Computed values

* Mg4In3Ga2 (C2/m): r2SCAN meta-GGA nearest neighbours (Ga–Ga) 2.50 Å, nearest neighbours (In–Ga) 2.77 Å, nearest neighbours (Mg–Ga) 2.81 Å, nearest neighbours (Mg–In) 3.04 Å
* Sc2IrPt intermetallic (P4/mmm, tetragonal): r2SCAN meta-GGA calculated band gap with spin-orbit coupling 0.00 eV